Computed values

| formula | symmetry | case | theory | remark | result |
|---|---|---|---|---|---|
| fluorinated rutile SnO₂(110) (4.7 terminal F/nm², 4.7 bridging F/nm²) | - | etch step *SnF + HCl(g) → *SnF-Cl + H (on 1 F) (HCl splitting its H-Cl bond), 1.29 nm² supercell | RPBE//r2SCAN+rVV10 | not checked against measurements; other bonds change too; sensitive to the slab's thickness; the product isn't quite the equation's | E_b,rev 0.48 eV |
| monoclinic ZrO2 | P21/c | C on O's site, charge +2, spin 1, on the O site with 3 Zr at a mean 2.09 Å, about C1 symmetry, nucleus: Zr with 6 O at 2.03 to 2.32 Å and 1 C at 2.44 Å, 2.44 Å from the atom with the most spin | PBEsol on HSE06 geometries | this charge is never the stable one; the ground state is unsure | e²qQ/h (⁹¹Zr) -33.2 MHz; ∫(ρ↑ − ρ↓) dV over the atom's Voronoi cell 0.090 electrons |
| Mg-substituted wurtzite ZnO (25% cation-site substitution) | - | σ = 0, Zn₃₆Mg₁₂O₄₈ SQS (one configuration), homogeneous P reversal, wurtzite → h-BN-like → inverted wurtzite | r2SCAN | not checked against measurements | ferroelectric switching barrier 73.5 meV per formula unit; energy offset of the reversed-polarization state from the starting state, without dopant migration 0.0 meV per formula unit |
| the gas-phase dissociative electron attachment e⁻ + AlMeBr2 → AlMeBr + Br⁻ | - | - | ωB97M-V//ωB97X-D3(BJ) | not checked against measurements | thermochemical onset at 0 K 1.14 eV |
| SiCl(CH₃)₃_ads on nickel (111) | - | - | rev-vdW-DF2 | - | shortest Cl-Ni distance (adsorbate Cl, surface Ni) 2.44 angstrom; length of the longest C-Si bond within the adsorbed species 1.87 angstrom; d_Si–Cl of the adsorbed species 2.15 angstrom |
| Ga₂O₃ in the amorphous state | - | Ga atom (with a share of the trapped electrons; neighbours O at 1.86, 1.92 and 1.94 Å; nearest metal Ga at 2.41 Å; 2.48 Å from the defect) at interstitial H (charge -1; as a hydroxyl; nearest metals Ga at 2.5 Å, Ga at 2.6 Å, Ga at 2.6 Å, Ga at 2.7 Å and Ga at 3.0 Å) | r2SCAN | not checked against measurements; a learned potential made the glass; metals trap two of the electrons, and in HSE06 such forms are almost never as stable as charge +1; without the cell's charged background, about 0.2 eV higher per unit of positive charge; with the core hole its sign may differ | ΔE_B(Ga 1s, initial state) with respect to the pristine-film Ga average -0.12 eV; change in the atom's initial-state Ga 1s binding energy on introducing the defect -0.51 eV |
| the reaction RuO4* → RuO3* + O* on Ru(0001) precovered with 7.9 H per nm² | - | 1.02 nm² cell | harmonic transition-state theory on optB88-vdW//rev-vdW-DF2 | the same calculation in rev-vdW-DF2 missed its lab check on clean surfaces' barriers; an adsorbed state may be short-lived; it may split as it lands; no saddle, as the path falls straight to the products; may be too fast, as any rise to the separated fragments isn't counted | log10 of the forward rate coefficient in s⁻¹ at 200 °C 13.0; log10 of the forward rate coefficient in s⁻¹ at 300 °C 13.1; log10 of the forward rate coefficient in s⁻¹ at 400 °C 13.1 |
| HfCuSiAs | P4/nmm | r2SCAN structure | PBEsol + Boltzmann transport with a constant mean free path | not checked against measurements | transverse ordinary magnetoresistance Δρ/ρ_0 (three-axis mean, B × mean free path = 100 T·nm) 2.5 %; transverse ordinary magnetoresistance Δρ/ρ_0 (three-axis mean, B × mean free path = 1000 T·nm) 94 %; orbital Δρ_∥/ρ_0 averaged over three axes at Bℓ = 100 T·nm 1.5 %; orbital Δρ_∥/ρ_0 averaged over three axes at Bℓ = 1000 T·nm 46 % |